Calculated properties

* orthorhombic In2Al3As3Bi2 (space group Imm2, no. 44), lattice fixed to that of In2Al3As3Sb2: SevenNet-0 (machine-learned potential) (remark: without LO-TO splitting) highest optical phonon frequency at Γ 306 cm⁻¹
* CsPbO6I (space group P312), at 20 GPa: DFT (PBEsol) (remark: without LO-TO splitting) highest optical phonon frequency at Γ 722 cm⁻¹
* hexagonal ZrAuCd4 (space group P6/mmm, no. 191), lattice fixed to that of ZrAuZn4: DFT (PBEsol) (remark: without LO-TO splitting) highest optical phonon frequency at Γ 295 cm⁻¹
* trigonal LaZrNbO6 (space group P312, no. 149): DFT (PBEsol) (remark: without LO-TO splitting) highest optical phonon frequency at Γ 708 cm⁻¹
* cristobalite-type PNO (space group I2_12_12_1, no. 24), +1.6% axial strain along [100] at fixed cross-section: DFT (PBEsol) (remark: without LO-TO splitting) highest optical phonon frequency at Γ 1259 cm⁻¹
* monoclinic KNa2POS3 (space group Cm, no. 8), +1.5% (001) biaxial strain: r2SCAN meta-GGA (remark: without LO-TO splitting) highest optical phonon frequency at Γ 1024 cm⁻¹
* TiFe2Ga (space group Fm-3m): r2SCAN meta-GGA (remark: doubtful; without LO-TO splitting) highest optical phonon frequency at Γ 279 cm⁻¹
* orthorhombic SnCGeSi5 (space group Pmm2, no. 25): DFT (PBEsol) (remark: without LO-TO splitting) highest optical phonon frequency at Γ 667 cm⁻¹
* orthorhombic calcium trisulfide (space group Aea2, no. 41), under biaxial strain of -2.25% in the (001) plane, other dimensions fixed: r²SCAN+D3(BJ)-ATM (remark: without LO-TO splitting) highest optical phonon frequency at Γ 502 cm⁻¹
* rhombohedral NiCu2In4 (space group R-3m, no. 166): PET-MAD-S 1.6 (machine-learned potential) (remark: without LO-TO splitting) highest optical phonon frequency at Γ 232 cm⁻¹
* tetragonal ZrTiZn (space group I4mm, no. 107), lattice fixed to that of ZrTiAg: PET-OMat-S (machine-learned potential) (remark: without LO-TO splitting) highest optical phonon frequency at Γ 207 cm⁻¹
* trigonal Pt2Al3 (space group P-3m1, no. 164): MACE-MPA-0 (machine-learned potential) (remark: without LO-TO splitting) highest optical phonon frequency at Γ 335 cm⁻¹